DFT results

Within DFT-r2SCAN, Ir2Mg2P in P4/mbm is found to have a lightness (L*) of 74, an a* of 0.00, a color parameter b* of 2 and a C*ab of 2.
Within DFT-r2SCAN, SnInMg2 in P4/mmm is found to have an unscreened intraband plasma energy of 8.86 eV, an unscreened plasma energy (minimum over polarisation directions) of 8.14 eV, a lowest bulk plasmon energy of 12.21 eV, a negative of the ratio of the real to the imaginary part of the permittivity at 633 nm of 0.67, a total solar absorptance of an opaque surface of 19 % and a visible light transmittance of a 10 nm film of 15 %.
Within DFT-r2SCAN, CsUO3Cl in P21/m is found to have a 5p orbital population per Cs atom (occupied states) of 6.0, a normalized first moment of the occupied Cs 5p projected density of states about the VBM of -6.57 eV, a 6d orbital population per U atom (occupied states) of 1.7, a normalized first moment of the occupied U 6d projected density of states about the VBM of -3.37 eV, a 5f orbital population per U atom (occupied states) of 2.6 and a normalized first moment of the occupied U 5f projected density of states about the VBM of -1.99 eV.
Within DFT-r2SCAN, CuPtTa in Imm2 is found to have an average Bader charge of Ta of 1.30 e, an average Bader charge of Pt of -1.15 e and an average Bader charge of Cu of -0.14 e.
La2PtAl6 in P-3m1 was studied in DFT-r2SCAN, where its enthalpy of formation equals -0.62 eV atom⁻¹.
Within DFT-r2SCAN, AlRu4Ge3 in P4/mmm is found to have an interband imaginary permittivity ε″ at 3 eV of 16 and an interband imaginary permittivity ε″ at 5 eV of 7.3.
Sn2Rh3 in P-3m1 was studied in DFT-r2SCAN, where its unscreened plasma frequency equals 4.24 eV, its rms electron group velocity at EF equals 6.36 ×10⁵ m/s, its ρ0 × λ equals 20.5 ×10⁻¹⁶ Ω m², its minimum plasma frequency equals 3.33 eV, its ħω_p (max) equals 4.63 eV and its resistivity–mean free path product along the best axis equals 17.7 ×10⁻¹⁶ Ω m².
Al2Ca3Si2 in Immm was studied in DFT-r2SCAN, where its G equals 38.7 GPa, its modulus of elasticity equals 93.3 GPa, its Poisson's ratio ν equals 0.21, its crystal density equals 2.23 g/cc, its bulk modulus of elasticity equals 51.4 GPa and its universal elastic anisotropy (AU) equals 0.27.